First-principles data

Within r²SCAN, tantalum dioxyfluoride (space group No. 74) is found to have an E_coh (SOC) of 6.76 eV/atom. Hf2TiO6 (space group No. 136) was studied in r²SCAN, where its E_coh (SOC) equals 7.34 eV/atom. Within r²SCAN, HfZrO4 (space group I41md) is found to have an E_coh (SOC) of 7.56 eV/atom. Within r²SCAN, HfTi2O6 (space group No. 12) is found to have an E_coh (SOC) of 7.02 eV/atom. pyrochlore yttrium hafnate was studied in r²SCAN, where its E_coh (SOC) equals 7.48 eV/atom. La2Pt2O7 (space group No. 227) was studied in r²SCAN, where its E_coh (SOC) equals 5.58 eV/atom. Y2HfO5 (space group No. 63) was studied in r²SCAN, where its E_coh (SOC) equals 7.37 eV/atom. α-hafnium tungstate was studied in r²SCAN, where its E_coh (SOC) equals 6.66 eV/atom. Within r²SCAN, Ca4Hf4O11 (space group Pm) is found to have an E_coh (SOC) of 6.82 eV/atom. Within r²SCAN, Hf2(CN2)N2 (space group P-3m1) is found to have an E_coh (SOC) of 6.83 eV/atom. When PtS2 (P-3m1) is measured, the cohesive energy is 4.25 eV per atom (heats of formation). Within r2SCAN+rVV10, 1T-PtS2 (space group P-3m1) is found to have an E_coh (SOC) of 4.34 eV/atom. RhTaO4 (space group No. 109) was studied in r²SCAN, where its E_coh (SOC) equals 6.21 eV/atom.